Compound; Case; Theory; Remark; Defect charge stable across the Ge bandgap [e]
an O vacancy near the interface of HfO2 on Ge(001); 5.7 Å into the amorphous HfO2 from interface 1, the upper (001) face of Ge against HfO2, at a site bonded to 3 Hf; r²SCAN; "one site in one model; shallow levels aren't counted; a lower structure may be missing"; 2
a Ge dangling bond (backed by two Ge and one O) with P in place of the Ge near the interface of GeO2 on Ge(001); 0.8 Å into the Ge from interface 1; HSE06; "one site in one model; shallow levels aren't counted"; 0.00